Q: What does r²SCAN give for an Ti-atom interstitial in amorphous SiCN:H film material with hydrogen concentration of 39 at.% (in the 0 charge state, mean over the most stable site of each cell) (remark: this method missed its lab check; the glass is a bond-switching model)?
A: The nearest-neighbour distance from Ti is 1.79 Å.